DFT results

crystal; case; theory; Bader net atomic charge of the reacting W at the saddle point [e]; Bader net atomic charge of the reacting C at the saddle point [e]; Bader net atomic charge of the reacting H at the saddle point [e]
W(110), with half a layer of O in threefold hollows (2×1); reaction aniline → C6H6N* + H* (by C-H scission, on the surface's metal atoms), 1.13 nm² cell; r2SCAN+rVV10; 0.64; -0.22; -0.13